Calculated properties

(011)-oriented SrMg$_{8}$Hg$_{3}$Se$_{12}$ surface (P1) by r2SCAN => specific surface energy 0.5 J m-2
(011)-oriented Ba$_{3}$SrMo$_{4}$O$_{16}$ surface (P1) by r2SCAN => specific surface energy 0.4 J m-2
(213)-oriented Ti$_{4}$MoIr$_{3}$ surface (I4/mmm) by r2SCAN => specific surface energy 2.7 J m-2
(10$\bar{1}$)-oriented Ca$_{2}$MgWO$_{6}$ surface (P2$_{1}$/c) by r2SCAN => specific surface energy 1.3 J m-2
TiVMo2 (Fm-3m), (331) surface by r2SCAN => specific surface energy 2.7 J m-2
(211)-oriented Heusler Co$_{2}$VSi surface by r2SCAN => specific surface energy 2.6 J m-2
(110)-oriented ThTi$_{2}$O$_{6}$ surface (C2/c) by r2SCAN => specific surface energy 0.9 J m-2
(11$\bar{2}$0)-oriented ScZrMnNi$_{3}$ surface (R3m) by r2SCAN => specific surface energy 2.1 J m-2
(101)-oriented Al$_{2}$CTe surface (I$\bar{4}$2d) by r2SCAN+rVV10 => specific surface energy 1.2 J m-2
(010)-oriented Al$_{3}$AsTe$_{3}$ surface (Cm) by r2SCAN+rVV10 => specific surface energy 0.6 J m-2
(10$\bar{1}$)-oriented Na$_{3}$LiHf$_{2}$S$_{6}$ surface (C2/m) by r2SCAN => specific surface energy 0.5 J m-2
(001)-oriented Ag$_{2}$MgGeTe$_{4}$ surface (I$\bar{4}$2m) by r2SCAN (remark: may be polar) => specific surface energy 0.7 J m-2
(110)-oriented HfOS surface (P2$_{1}$3) by r2SCAN => specific surface energy 1.0 J m-2
(101)-oriented tetragonal Sr$_{2}$NiWO$_{6}$ surface by r2SCAN+U+rVV10 (remark: may be polar) => specific surface energy 2.0 J m-2
(10$\bar{1}$)-oriented Li$_{3}$Nd$_{2}$(BO$_{3}$)$_{3}$ surface (P2$_{1}$/c) by r2SCAN => specific surface energy 1.0 J m-2
(210)-oriented Nb$_{5}$Si$_{4}$ surface (P4$_{1}$2$_{1}$2) by r2SCAN => specific surface energy 2.0 J m-2
(210)-oriented Ba$_{2}$SrSeO$_{6}$ surface (Fm$\bar{3}$m) by r2SCAN => specific surface energy 1.0 J m-2
PbMgF6 (R-3), (10-11) surface by r2SCAN (remark: perhaps lowered by a distortion) => specific surface energy 0.7 J m-2
(001)-oriented Pd$_{3}$Pt$_{2}$Sb surface (Cmmm) by r2SCAN => specific surface energy 1.5 J m-2
(010)-oriented Sc$_{3}$InS$_{6}$ surface (C2/c) by r2SCAN => specific surface energy 0.5 J m-2
(210)-oriented Mn$_{2}$VGe surface (Fm$\bar{3}$m) by r2SCAN => specific surface energy 1.6 J m-2
(110)-oriented Pd$_{3}$Se$_{4}$ surface (Fd$\bar{3}$m) by RPBE => specific surface energy 0.4 J m-2
(001)-oriented FeCoSi surface (Pnma) by r2SCAN => specific surface energy 1.9 J m-2
(11$\bar{2}$0)-oriented Zr$_{4}$O surface (R$\bar{3}$) by r2SCAN+rVV10 => specific surface energy 2.1 J m-2
(102)-oriented CuHg$_{2}$BSe$_{4}$ surface (I$\bar{4}$) by r2SCAN => specific surface energy 0.2 J m-2
Er4Pd3Cu (Im-3m), (211) surface by r2SCAN => specific surface energy 1.2 J m-2
(11$\bar{1}$)-oriented ZrVO$_{4}$ surface (P2/c) by r2SCAN+U+rVV10 => specific surface energy 1.2 J m-2
($\bar{1}$13)-oriented AgZr$_{15}$O$_{32}$ surface (P1) by r2SCAN (remark: may be polar) => specific surface energy 1.1 J m-2
(11$\bar{1}$)-oriented La$_{4}$Mg$_{3}$O$_{9}$ surface (Cc) by r2SCAN => specific surface energy 1.0 J m-2
(111)-oriented CuAgBe$_{4}$ surface (F$\bar{4}$3m) by r2SCAN => specific surface energy 2.1 J m-2
CsBSe3 (P21/c), (110) surface by r2SCAN => specific surface energy 0.1 J m-2
ScNi5 (P6/mmm), (10-10) surface by r2SCAN => specific surface energy 2.2 J m-2